First-principles data

YThC4 in P4/mmm by DFT-r2SCAN -> mean atomic volume 15 Å^3/atom
Au2Zr in I4/mmm, No. 139 by DFT-PBEsol -> mean atomic volume 18 Å^3/atom